Computed values

At the r2SCAN+rVV10 level, trigonal Tl2PbS2 (#164) shows an energy of formation of -0.51 eV per atom. At the r2SCAN level, Cu2MgSiSe4 (I-42m) shows an energy of formation of -0.64 eV per atom. According to r2SCANh, Ag8BiGa7O16 (P1) has an energy of formation of -1.26 eV per atom. At the r2SCAN level, antiperovskite Ce3AlN (Pm-3m) shows an energy of formation of -0.88 eV per atom. At the r2SCAN+D4 level, rhombohedral Bi10Te3 (#166) shows an energy of formation of -0.10 eV per atom. At the r2SCAN+rVV10 level, rock-salt PbSe (#225) shows an energy of formation of -0.67 eV per atom. In experiments on it, the formation enthalpy is -102.93 kJ/mol. According to r2SCAN, monoclinic Gd12Ta3AsO28 (#12) has an energy of formation of -3.48 eV per atom. According to r2SCAN+U, monoclinic TlMoF4 (#15) has an energy of formation of -2.55 eV per atom. At the revTPSS level, La2Pt3Si (Pmm2) shows an energy of formation of -1.01 eV per atom. At the r2SCAN+U level, triclinic CaMn23F48 (#1) shows an energy of formation of -3.00 eV per atom. At the r2SCAN+rVV10 level, YWN2 (P-1) shows an energy of formation of -1.13 eV per atom. According to r2SCAN, DyCuW2O8 (P2/c) has an energy of formation of -2.48 eV per atom. At the r2SCAN+rVV10 level, tetragonal CdZn4Te5 (#82) shows an energy of formation of -0.53 eV per atom. At the r2SCAN0 level, cubic SnGeF6 (#225) shows an energy of formation of -2.59 eV per atom. At the r2SCAN level, hexagonal VNi6Al (#194) shows an energy of formation of -0.34 eV per atom. At the HSEsol level, triclinic Sr8Hg8OS15 (#1) shows an energy of formation of -1.29 eV per atom.